Calculated properties

* single O vacancy in the near-interface region of an amorphous Al₂O₃/(2̄01)-oriented β-Ga₂O₃ structure, 1.1 Å into the β-Ga2O3 from interface 1: r2SCAN (remark: one site in one model; a metastable level in HSE06; the same calculation in HSE06 missed its lab check) Fermi-level position of the +2/+1 charge-state crossover above the β-Ga₂O₃ VBM 1.73 eV, Fermi-level position of the +1/0 charge-state crossover above the β-Ga₂O₃ VBM 1.14 eV